{"formula": "(110) NiAgAl2 surface", "sg": "P4/mmm", "case": "10.2 Å slab", "xc": "r2SCAN meta-GGA", "surface energy [J/m2]": 1.34}
{"formula": "ordered PtS0.5Te1.5", "sg": "C2/m", "case": "freestanding sheet, 1-layer slab", "xc": "SevenNet-l3i5 (machine-learned potential)", "remark": "doubtful: it includes the strain energy of another functional's geometry", "formation energy [eV/atom]": -0.37}
{"formula": "MgScSe2", "sg": "P-3m1", "xc": "AM05", "density of states within about 0.4 eV of the Fermi level [states/eV per atom]": 0.365}
{"formula": "Mg2ZnSn5O8", "sg": "Pmm2", "case": "lithium at the magnesium position (site 2 of 2), 1 of 4 replaced", "xc": "r2SCAN+rVV10", "substitution energy [eV]": 1.02}